| formula | functional | remark | thermochemical threshold Eth(0 K) [eV] |
|---|---|---|---|
| the gas-phase dissociative electron attachment e⁻ + Nb(iPr)Cl4 → NbCl4⁻ + iPr | B2GP-PLYP-D3(BJ)//ωB97X-D3(BJ) | not checked against measurements | -0.93 |